Calculated properties

RbIrS2 (space group P-3m1) by r2SCAN+D3(BJ) -> lowest optical phonon at the zone centre (negative if imaginary) 74.32 cm⁻¹, mean electronic relative permittivity 7.694, long-wavelength refractive index (mean over directions) 2.774
Fe₄Cu₃Pt₂ intermetallic (space group Imm2) by MACE-MPA-0 (machine-learned potential) -> lowest optical phonon at the zone centre (negative if imaginary) 89.19 cm⁻¹
Co2AuCuSn4 (space group P-3m1) by HSE06 -> lowest optical phonon at the zone centre (negative if imaginary) 66.14 cm⁻¹
SmPt₂Zn₂ intermetallic (space group P4/mmm) by r²SCAN -> lowest optical phonon at the zone centre (negative if imaginary) 82.14 cm⁻¹
AlGaCaSe₂TeS (space group P1) by PET-OMAD-S+D3(BJ) (machine-learned potential) -> lowest optical phonon at the zone centre (negative if imaginary) 47.10 cm⁻¹
lanthanum niobium oxide (La₃NbO₇) (space group Pnma) by r²SCAN -> lowest optical phonon at the zone centre (negative if imaginary) 31.64 cm⁻¹, mean electronic relative permittivity 4.578, long-wavelength refractive index (mean over directions) 2.140
yttrium cobalt phosphide (YCo₂P₂) (space group I4/mmm) by r²SCAN -> lowest optical phonon at the zone centre (negative if imaginary) 164.9 cm⁻¹
Al3NiRu (space group P3m1) by PBEsol -> lowest optical phonon at the zone centre (negative if imaginary) 190.1 cm⁻¹